DFT results

- OsP₄ [P4₁2₁2, tetragonal], ISPIN = 1: r²SCAN ρ_calc 6.72 g/cc, energy of cohesion 4.78 eV/atom; vs observed: OsP4 (r (CdP4 type), P21/c): density = 6.78 g/cm³ (298 K, X-ray density)